Simulation summary

MnZnSn2O6 (R3, #146) | DFT (r2SCAN) | computed Eg: 0.4 eV
SnGe8Si3 (P3m1, #156) | hybrid DFT (HSE06) | Debye temperature from elastic constants: 392.9 K